First-principles data

Within r²SCAN, Al2GeSe4 (Cccm) is found to have a m*_h,∥c of 0.30 m₀, a hole effective mass along the b axis of 0.63 m₀ and a hole effective mass along [100] of 2.8 m₀.
Within r2SCAN+rVV10, TiLa3Se6 (Cmc2_1) is found to have a m*_h,∥c of 9.6 m₀, a hole effective mass along [100] of 33 m₀ and a hole effective mass along the b axis of 41 m₀.
CsLiYBr5 (C2/c) was studied in r2SCAN+rVV10, where its hole effective mass along the b axis equals 5.6 m₀, its hole effective mass at 8° from the a axis equals 5.8 m₀ and its effective hole mass along a direction tilted 8° from the normal to the a–b plane equals 22 m₀.
SnPbI4 (C2/m) was studied in r2SCAN+rVV10, where its hole effective mass at 14° from the a axis equals 0.87 m₀, its hole effective mass along the b axis equals 1.2 m₀ and its effective hole mass along a direction tilted 14° from the normal to the a–b plane equals 1.8 m₀.
Within r²SCAN, beta-VO(PO4) (Pnma) is found to have a hole effective mass along the b axis of 1.6 m₀, a m*_h,∥c of 5.8 m₀ and a hole effective mass along [100] of 6.5 m₀.
Within r²SCAN, Ca7SiN6 (Pbcn) is found to have a m*_h,∥c of 2.7 m₀, a hole effective mass along [100] of 2.7 m₀ and a hole effective mass along the b axis of 6.7 m₀.
Within r2SCAN+U+rVV10, LiIn2VCl5 (Cmc21) is found to have a m*_h,∥c of 1.8 m₀, a hole effective mass along [100] of 2.0 m₀ and a hole effective mass along the b axis of 7.4 m₀.
CuLi2NaH4 (I-42m) was studied in r²SCAN, where its in-plane (ab) hole effective mass equals 1.4 m₀ and its m*_h,∥c equals 0.71 m₀.
Hg2P2O7·2H2O (P-1) was studied in r²SCAN, where its effective hole mass along a direction tilted 7° from the c axis equals 3.8 m₀ and its m_h at 14° to the (100) plane normal equals 10 m₀.
Within r²SCAN, scheelite strontium tungstate is found to have an in-plane (ab) hole effective mass of 2.7 m₀ and a m*_h,∥c of 12 m₀.
Within r2SCAN+rVV10, Sn2GaNaCl6 (R3) is found to have an in-plane (ab) hole effective mass of 1.5 m₀ and a m*_h,∥c of 46 m₀.
Ca3DySb3 (Cc) was studied in r2SCAN+rVV10, where its hole effective mass along the b axis equals 0.27 m₀, its hole effective mass at 7° from the a axis equals 0.29 m₀ and its effective hole mass along a direction tilted 7° from the normal to the a–b plane equals 0.30 m₀.
NpInK2Cl6 (C2/m) was studied in r2SCAN+rVV10, where its m_h at 5° to the (100) plane normal equals 5.8 m₀.
Zr3GeO8 (I-42m) was studied in r²SCAN, where its in-plane (ab) hole effective mass equals 2.8 m₀ and its m*_h,∥c equals 2.4 m₀.
Within r²SCAN, MoNd2N4 (Fddd) is found to have a hole effective mass along [100] of 1.6 m₀, a m*_h,∥c of 1.7 m₀ and a hole effective mass along the b axis of 1.8 m₀.
ZrC5H5Br3 (P-1) was studied in r2SCAN+rVV10, where its hole mass m_h at 14 degrees from [111] equals 2.1 m₀, its hole mass m_h at 20 degrees from [10−1] equals 2.9 m₀ and its hole mass m_h at 13 degrees from [1−11] equals 5.2 m₀.